Simulation summary

compound & system & theory & remark & result \\
\hline
beta-Si3N4 (0001) surface bearing 6.0 NH2 and 6.0 NH per nm² & etch step (*N)2SiF2 + HF(g) + NH3(g) → (*N)SiF3 + *NH + NH3(g) (HF breaking the Si-N back bond, with NH3 as the proton's relay; once the site has reacted with 1 HF; the site also has a dative bond to *NH2), periodic surface cell, 1.50 nm² in area & rev-vdW-DF2//r2SCAN+rVV10 & r2SCAN+rVV10 missed its lab check on barriers & intrinsic barrier from the adsorbed state 1.52 eV; transition-state energy vs. reactants at infinite separation 0.16 eV; backward barrier from the adsorbed product state 1.00 eV \\
(101)-oriented alpha-cristobalite SiO2 with a silanol number of 4.9 OH/nm2 (all single silanols) & reaction O-AlH2(NEtMe2)* + NH3 → O-AlH(NH2)(NEtMe2)* + H2 (co-reactant's ligand exchange; following O-H* + AlH3(NEtMe2) → O-AlH2(NEtMe2)* + H2; the grafted Al is bonded to one O of the surface), simulation box cross-sectional area: 1.63 nm2 & RPBE//r2SCAN+rVV10 & r2SCAN+rVV10 missed its lab check on barriers; a lower path may exist & barrier height ΔE‡ referenced to the adsorbed reactant state 0.75 eV; relative energy of the TS (separated reactants = 0) 0.50 eV; backward activation energy from the adsorbed product complex 1.09 eV \\